DFT results

Crystal, Space group, System, Theory, Remark, Result
PdSe2, Pbca, -, LDA, -, density of states within about 0.4 eV of the Fermi level 0.568 states/eV per atom
GaAlNAs, P3m1, -, r2SCAN, -, density of states within about 0.4 eV of the Fermi level 0.096 states/eV per atom
HfTa2C3, C2/m, "O incorporated on the C sublattice (site 1 of 2), 1 in 15", PBE, -, density of states within about 0.4 eV of the Fermi level 0.280 states/eV per atom
Ti2TaN3, P-3m1, "neutral missing Ta atom, 48-atom cell", PBE, -, density of states within about 0.4 eV of the Fermi level 0.390 states/eV per atom
HfNbAl6, C2/m, "neutral missing Al atom (next to 8 Al, 2 Hf and 2 Nb), 48-atom cell", r2SCAN, -, density of states within about 0.4 eV of the Fermi level 0.316 states/eV per atom
RuCu2Al6, P-3m1, "neutral Al-on-Ru antisite, 36-atom cell", PW91, -, density of states within about 0.4 eV of the Fermi level 0.343 states/eV per atom
LaRu2P2, I4/mmm, "Se incorporated on the P sublattice, 1 in 10", r2SCAN, -, density of states within about 0.4 eV of the Fermi level 0.480 states/eV per atom
AlNb2, P63/mmc, -, PBEsol, -, density of states within about 0.4 eV of the Fermi level 0.728 states/eV per atom
TiCoSi, P-62m, -, revPBE, -, density of states within about 0.4 eV of the Fermi level 0.698 states/eV per atom
Ni3Al4, C2/m, -, PBEsol, -, density of states within about 0.4 eV of the Fermi level 0.268 states/eV per atom
Nb2FeNiS2, Pm, "Sb incorporated on the Nb sublattice (site 2 of 2), 25% Sb", WC, doubtful, density of states within about 0.4 eV of the Fermi level 0.696 states/eV per atom
zinc-blende InBi, -, "Pb incorporated on the In sublattice, 1 in 16", LAK, -, density of states within about 0.4 eV of the Fermi level 0.143 states/eV per atom
Ta2NbN3, P-6, "C incorporated on the N sublattice, 1 in 18", PBE, -, density of states within about 0.4 eV of the Fermi level 0.107 states/eV per atom
TaWS4, P-6m2, -, r2SCAN+rVV10, -, density of states within about 0.4 eV of the Fermi level 0.336 states/eV per atom
NbW3S4Se4, P3m1, "neutral missing W atom (site 2 of 3), 36-atom cell", PBE+D3(BJ), -, density of states within about 0.4 eV of the Fermi level 0.376 states/eV per atom
HfNbCN, R3m, "neutral missing N atom, 28-atom cell", r2SCAN, -, density of states within about 0.4 eV of the Fermi level 0.340 states/eV per atom
TaWSSe3, P3m1, "neutral missing Ta atom, 24-atom cell", r2SCAN+D3(BJ), -, density of states within about 0.4 eV of the Fermi level 0.224 states/eV per atom
NbRu3O8, Cmmm, -, r2SCAN, -, density of states within about 0.4 eV of the Fermi level 0.513 states/eV per atom
rock-salt TaC, Fm-3m, "neutral C vacancy, 32-atom cell", r2SCAN, -, density of states within about 0.4 eV of the Fermi level 0.306 states/eV per atom
In4NPAs2, R3m, "neutral As vacancy (site 1 of 2), 32-atom cell", PBEsol, -, density of states within about 0.4 eV of the Fermi level 0.155 states/eV per atom
Ti8Si7Ge, P2/m, "Al substituting for Si (site 5 of 5), 1 in 14", r2SCAN+D3(BJ), -, density of states within about 0.4 eV of the Fermi level 0.533 states/eV per atom
Ti3HfCN3, R3m, "Zr substituting for Hf, 1 in 4", r2SCAN+SOC, -, density of states within about 0.4 eV of the Fermi level 0.346 states/eV per atom
LaPt5, P6/mmm, "Ba incorporated on the La sublattice, 1 in 6", PBE, -, density of states within about 0.4 eV of the Fermi level 0.639 states/eV per atom
SrCo2P2, I4/mmm, "Sb incorporated on the P sublattice, 10% Sb", PBEsol, -, density of states within about 0.4 eV of the Fermi level 0.701 states/eV per atom; spin polarisation near the Fermi level 14.42 %; net spin moment of the cell 3.954 μB; largest spin moment on one atom 0.411 μB